reaction Ni(CH2CHCH2)(Cp)* → Ni(cyclo[CCHCHCHCH])(CH2CHCH2)* + H* on Ni-terminated δ-Ni2Si(100) (axes b < a < c) precovered with 13.4 Si per nm², periodic surface cell of 1.05 square nanometres by rev-vdW-DF2 (remark: this method missed its lab check on clean surfaces' barriers; the surface itself rearranges; DFT didn't follow the whole path) -> E_TS − E_IS, with the adsorbed reactant as initial state 1.13 eV, apparent activation barrier, referenced to the gas-phase reactant -1.14 eV
reaction Ru(chd)(CO)3* → Ru(cyclo[CH2CHCHCHCHCH])(CO)3* + H* on Ru(10-15) precovered with 11.8 H per nm², 1.69 nm² cell, chd: 1,3-cyclohexadiene by rev-vdW-DF2 (remark: this method missed its lab check on clean surfaces' barriers; an adsorbed state may be short-lived) -> E_TS − E_IS, with the adsorbed reactant as initial state 0.67 eV
reaction Mo((CH3)3CN)2(N(CH3)2)2* → Mo((CH3)3CN)2(CH3NCH2)(N(CH3)2)* + H* on Mo(321) precovered with 3.0 N(CH3)2 per nm², periodic surface cell of 1.67 square nanometres by rev-vdW-DF2 (remark: this method missed its lab check on clean surfaces' barriers; the program warned about an electronic state; an adsorbed state may be short-lived; further bonds break past the saddle) -> E_TS − E_IS, with the adsorbed reactant as initial state 1.02 eV
the reaction CH2C* → CH2* + C* on Al-terminated NiAl(100) by RPBE//rev-vdW-DF2 -> E_TS − E_IS, with the adsorbed reactant as initial state 1.47 eV
SiH2Br2* → SiHBr2* + H* on C49 TiSi2(021) (Si-terminated, a < c < b setting) by RPBE//rev-vdW-DF2 (remark: the path may rise further; only an estimate, as no saddle converged; the reactant is unbound in this method, so this means little) -> E_TS − E_IS, with the adsorbed reactant as initial state 0.69 eV
elementary step RhCl(PF3)2* → RhCl(PF3)* + PF3* on Rh(211) at an Al precoverage of 5.6 nm⁻², periodic surface cell of 1.78 square nanometres by rev-vdW-DF2 (remark: this method missed its lab check on clean surfaces' barriers; an adsorbed state may be short-lived; it may split as it lands) -> E_TS − E_IS, with the adsorbed reactant as initial state 0.38 eV
CCCH2CHC(O)O(a) → CCCH2CC(O)O(a) + H(a) on the Ir(100) facet by RPBE//rev-vdW-DF2 -> E_TS − E_IS, with the adsorbed reactant as initial state 0.39 eV
the reaction IrF6* → IrF5* + F* on Si-terminated IrSi(011) (axes b < a < c) precovered with 7.6 CH3 per nm², 1.57 nm² cell by r2SCAN+rVV10//rev-vdW-DF2 (remark: the same calculation in rev-vdW-DF2 missed its lab check on clean surfaces' barriers; the layer rearranges into a higher form than its reference, and a lower one may exist) -> E_TS − E_IS, with the adsorbed reactant as initial state 0.08 eV
SiHN(CH3)2* dissociation into N(CH3)2* and SiH* on the Si/Ti-terminated Ti5Si3(0001) surface by rev-vdW-DF2 (remark: this method missed its lab check; the program warned about an electronic state) -> E_TS − E_IS, with the adsorbed reactant as initial state 0.99 eV
surface step AlH3(N(CH3)3)* → AlH3* + N(CH3)3* on the Al/Ru-terminated RuAl(110) surface by RPBE//rev-vdW-DF2 (remark: it probably has a faster way to split) -> E_TS − E_IS, with the adsorbed reactant as initial state 0.67 eV, apparent activation barrier, referenced to the gas-phase reactant -2.06 eV
Al(N(CH3)2)2F* → Al(N(CH3)2)F* + N(CH3)2* on the Al-terminated Ni2Al3(10-11) surface by rev-vdW-DF2 (remark: this method missed its lab check) -> E_TS − E_IS, with the adsorbed reactant as initial state 0.88 eV, apparent activation barrier, referenced to the gas-phase reactant -2.46 eV
the reaction TaCl5* → TaCl4* + Cl* on Si-terminated TaSi2(10-12) precovered with 11.8 Si per nm², 1.53 nm² cell by rev-vdW-DF2 (remark: this method missed its lab check on clean surfaces' barriers; a ligand has nearly left the adsorbed molecule) -> E_TS − E_IS, with the adsorbed reactant as initial state 0.04 eV